DFT results

- hydrolytic cleavage of the silicon–germanium bond of the SiGe model compound Si(OH)$_{3}$-GeH$_{3}$ by H$_{3}$O⁺ in aqueous acid, 3 extra explicit H2O, [etchant] = 1 M, associative pathway: ωB97M-V/C-PCM//B3LYP-D4 (remark: this method missed its lab check; probably too high, as the hydronium must stay beside the bond; ωB97M-V's barriers for Ge and SiGe are far above those from measured etch rates) Gibbs energy barrier at 25 °C (largest rise from the reactants or any minimum reached first) 141.5 kJ/mol, log10 of the Eyring rate per bond in s⁻¹ (25 °C, 1 mol/L of etchant) -12.0